r2SCAN shifted to the HSE06 gap gives Na$_2$CaCdF$_6$ [P2$_1$/c] a direct optical absorption onset E$_{onset}$ at 1 μm⁻¹ of 7.54 eV, a theoretical energy difference ΔE (absorption onset minus band gap) of 0.57 eV, a direct optical absorption onset E$_{onset}$ at 10 μm⁻¹ of 8.03 eV, an α$_{dir}$(589 nm) of 0.00 per μm and an ideal solar conversion efficiency of a 0.5 micron thick PV cell without phonon-assisted absorption of 0.0 %.

r2SCAN+rVV10 shifted to the HSE06 gap predicts that C$_{11}$H$_{18}$N$_2$Sn [P$\bar{1}$] has a direct optical absorption onset E$_{onset}$ at 1 μm⁻¹ of 3.93 eV, a theoretical energy difference ΔE (absorption onset minus band gap) of 0.00 eV, a direct optical absorption onset E$_{onset}$ at 10 μm⁻¹ of 4.03 eV, an α$_{dir}$(589 nm) of 0.00 per μm and an ideal solar conversion efficiency of a 0.5 micron thick PV cell without phonon-assisted absorption of 0.1 %.